First-principles data

Calculations on copper selenate in Cmcm with hybrid DFT (HSE06) yield a largest spin moment on one atom of 0.802 μB. Experimentally, CuSeO4 (Pnma) has an ordered moment of 0.9 μB (for Cu, 7.2 K).